Calculated properties

Crystal & Symmetry & Case & Functional & Electron affinity [eV] \\
\hline
CoTeMoO₆ & - & 2D sheet & hybrid DFT (HSE06) & 4.5 \\
Gd2Si2O7 & P21/c & (010) surface, 5.5 Å film & HISS & 1.7 \\
MnCa₂I₆ & - & 2D sheet & vdW-DF-C09 & 4.2 \\
triclinic CrSr₂BaF₈(110) & P-1, #2 & 10.6 Å thick film & r2SCAN+rVV10 & 2.0 \\
trigonal ordered Mg₀.₅Hg₀.₅Te(11-20) & P3m1, #156 & 4.6 Å thick film & hybrid DFT (HSE06) & 3.2 \\
Ca2In2S5 & P-3m1 & sheet, 1 layer & rVV10 & 5.0 \\
monoclinic TcSrO₃(100) & C2/m, #12 & 6.1 Å thick film & HLE17 & 3.8 \\
monoclinic Cd₂Cs₂OSe₂(010) & C2/m, #12 & 4.3 Å thick film & hybrid DFT (HSE06) & 1.1 \\